First-principles data

Y5IrS4 [I4/mmm, #139] | r²SCAN | G-modulus: 49.8 GPa | Young's modulus of elasticity: 127 GPa | Poisson's ratio: 0.27 | density: 5.82 g/cm^3 | bulk modulus of elasticity: 91.7 GPa | elastic anisotropy index Aᵁ: 0.86
La3Zn2Ge4 [C2/m, #12] | r²SCAN | G-modulus: 43.5 GPa | Young's modulus of elasticity: 109 GPa | Poisson's ratio: 0.25 | density: 6.76 g/cm^3 | bulk modulus of elasticity: 72.0 GPa | elastic anisotropy index Aᵁ: 0.30
Sc3HfC2S2 [P3m1, #156] | r²SCAN | G-modulus: 107 GPa | Young's modulus of elasticity: 258 GPa | Poisson's ratio: 0.20 | density: 5.48 g/cm^3 | bulk modulus of elasticity: 145 GPa | elastic anisotropy index Aᵁ: 0.01
CaYCu4Si4 [P4/mmm] | r²SCAN | G-modulus: 71.1 GPa | Young's modulus of elasticity: 176 GPa | Poisson's ratio: 0.24 | density: 5.21 g/cm^3 | bulk modulus of elasticity: 113 GPa | elastic anisotropy index Aᵁ: 0.13
chalcopyrite CuAlS2 [I-42d] | r²SCAN | G-modulus: 38.3 GPa | Young's modulus of elasticity: 100 GPa | Poisson's ratio: 0.31 | density: 3.50 g/cm^3 | bulk modulus of elasticity: 88.3 GPa | elastic anisotropy index Aᵁ: 0.81; vs measured: density = 3.47 g/cm³ (chalcopyrite), bulk modulus = 94 GPa (chalcopyrite)
Mg3AgZn8 [P3m1, #156] | r²SCAN | G-modulus: 44.5 GPa | Young's modulus of elasticity: 113 GPa | Poisson's ratio: 0.27 | density: 6.20 g/cm^3 | bulk modulus of elasticity: 80.8 GPa | elastic anisotropy index Aᵁ: 0.43
La2ZrFe9 [R-3m, #166] | r²SCAN | G-modulus: 39.2 GPa | Young's modulus of elasticity: 105 GPa | Poisson's ratio: 0.33 | density: 7.60 g/cm^3 | bulk modulus of elasticity: 105 GPa | elastic anisotropy index Aᵁ: 0.08
PtZn2 [Cmcm, #63] | r²SCAN | G-modulus: 57.5 GPa | Young's modulus of elasticity: 154 GPa | Poisson's ratio: 0.34 | density: 12.8 g/cm^3 | bulk modulus of elasticity: 164 GPa | elastic anisotropy index Aᵁ: 0.31